* non-crystalline HfO₂ carrying 6.7 OH per nm² of surface, surface Hf atom (bonded to 6 O, and to N of the adsorbate; 1.5 Å below the adsorbate-free surface's top heavy atom) beside the adsorbed product of the step O-H* + Ta(NMe2)5 → O-Ta(NMe2)4* + HNMe2, 0.84 nm⁻² coverage: HSE06 ΔSCF on r²SCAN+rVV10 geometries (remark: its lab check passed, but had no case like this; one small patch, and a learned potential made the glass; the product may have lower forms; less sure for a transition metal in a compound) binding energy offset of the hafnium 4f7/2 photoemission peak from the substrate's own peak 0.56 eV
* surface step Zr(CH₃C(CH₂)CH₃)Br₃* → ZrBr₃* + CH₃C(CH₂)CH₃* on ZrAl₃(110) (D023 structure, Al-terminated): optB88-vdW//rev-vdW-DF2 (remark: this method puts whole depositions too far uphill) reaction energy for separately adsorbed reactants and products 0.37 eV
* Ta(NtBu)(NEt2)3 adsorbed on a free monolayer of h-BN, molecularly adsorbed at 0.74 per nm²: r²SCAN+rVV10 E_def(surface) 0.01 eV, adsorbate deformation energy 0.04 eV, interaction energy (E_int) of the distorted fragments, adsorbate and surface -0.95 eV, nonlocal dispersion contribution to the adsorption energy -0.74 eV
* bare (110) surface of NiAl, ordered monolayer of the phosphonic acid C8H19O3P (R-PO(OH)2 → RPO3H* + ½ H2, R = octyl): rev-vdW-DF2 (remark: this kind of calculation missed its lab check) optimal packing density in terms of energy per molecule, comparing 3.46 and 4.33 4.33 molecules/nm²
* prereaction complex for the ligand exchange SnCl₂(g) + SiH₂Cl₂(g) → SnHCl(g) + SiHCl₃(g), in the singlet electronic state: ωB97X-D3(BJ) tin–chlorine distance for the bond that the reaction cleaves 2.38 Å, Mayer bond order of the Sn–Cl bond broken in the reaction 0.90, silicon–hydrogen distance for the bond that the reaction cleaves 1.47 Å, Mayer bond order of the Si–H bond broken in the reaction 0.95, tin–hydrogen distance for the bond that the reaction forms 3.69 Å, Mayer bond index of the Sn-H bond that the reaction creates 0.00
* (100)-oriented Si₀.₅Ge₀.₅ with a 2×1 surface whose dimer atoms each carry one H, etch step (*Ge)2(*SiH)Ge(OH) + H2O(g) + H2O(g) → (*Ge)(*SiH)Ge(OH)2 + *GeH + H2O(g) (H2O breaking the Ge-Ge back bond, with a second H2O as the proton's relay), 1.22 nm² supercell: HSE06-D3(BJ)//r²SCAN+rVV10 (remark: its k-points omit Γ, so the gap may be too wide; one random arrangement of the alloy) bottom of the slab's unoccupied states relative to vacuum at the end of the step, with any evolved gas removed -3.13 eV
* the reaction Ni(C2H5)Cl* → Ni(C2H4)Cl* + H* on Al-terminated Ni2Al3(10-11): harmonic transition-state theory on r²SCAN+rVV10//rev-vdW-DF2 (remark: the same calculation in rev-vdW-DF2 missed its lab check on barriers; a bond is so stretched that an adsorbate may be little more than its pieces; the barrier may be too low, as DFT didn't follow the whole path) log10 kb (s⁻¹ per site, unit coverages) at 300 °C 9.3
* ZnTe, vanadium dopant on a zinc site: r²SCAN+rVV10 with HSE06 band edges (remark: spin-orbit coupling matters here, and is left out; less sure for a partly filled d or f shell; this method missed its lab check) E(1+/0) - E_VBM 0.81 eV, E_CBM - E(1+/0) 1.51 eV, E(0/1-) - E_VBM 2.13 eV, E_CBM - E(0/1-) 0.19 eV
* Si₂Cl₆* dissociating to SiCl₂SiCl₃* + Cl* on Ni/Si-terminated NiSi(111) at 1.3 iPr-amd/nm², 1.54 nm² cell, iPr-amd: N,N'-diisopropylacetamidinate: harmonic transition-state theory on RPBE//rev-vdW-DF2 (remark: may be too fast, as any rise to the separated fragments isn't counted) log10 γ (reaction probability per gas-phase collision with the surface, no blocking by the layer, 300 °C) -12.9
* reaction N2H4* → 2 NH2* on Rh(111) precovered with 1.3 hfac per nm², 1.57 nm² cell, hfac: hexafluoroacetylacetonate: RPBE//rev-vdW-DF2 (remark: the clean surface's cell may differ in width) change in transition-state energy from the clean surface, with both energies relative to the gas -0.23 eV
* gas-phase protolysis Ni(CH2CHCH2)Cp + (CH3)3CNH2 → Ni((CH3)3CNH)Cp + CH3CHCH2: ωB97X-D3(BJ) activation entropy ΔS‡ at 298 K and 1 bar (triplet pathway, relative to isolated reactants) -163.2 J/(mol K), zero-point energy contribution to the activation enthalpy relative to the separated reactants on the triplet pathway -13.1 kJ mol⁻¹
* amorphous In-Ga-Zn-O (In:Ga:Zn = 5:1:3), O atom (bonded to 1 In, 1 Ga and 2 Zn; to 1 Ga and 2 Zn without the defect; 2.92 Å from the defect) at an O vacancy holding two H (charge +2; as one H on metal and a hydroxyl; the missing O was bonded to 2 In and 2 Zn; nearest metals In at 1.9 Å, Zn at 2.1 Å, Zn at 2.2 Å, In at 2.6 Å and Zn at 3.7 Å): LAK on r²SCAN geometries (remark: such values missed their lab check; a learned potential made the glass) ¹⁷O quadrupole coupling constant (C_Q) 3.58 MHz